Calculations on Ag1 Al2 Na1 S4 (I-4) (+1% equibiaxial strain in (001)) with CHGNet 0.3.0 (machine-learned potential) (remark: without LO-TO splitting) yield a highest zone-center phonon of 351 cm-1.

Calculations on C2 Ge1 Si3 (Imm2) with HSEsol+SOC yield a volume of 13 Å³/atom.

With r2SCAN, we obtain for Hf1 Si1 W1 (P4/nmm) a density of states within about 0.4 eV of the Fermi level of 0.514 states/eV per atom and a highest zone-centre vibration of the computed cell of 375.0 cm⁻¹.

Calculations on In1 Ru3 Sc4 (P4/mmm) with PBEsol yield an elastic constant C33 of 179.3 GPa, an elastic constant C44 of 53.99 GPa, a Poisson's ratio (Hill average) of 0.324, a longitudinal speed of sound in a polycrystal of 5.304 km/s, a transverse speed of sound in a polycrystal of 2.709 km/s and an elastic Debye temperature of 350.2 K.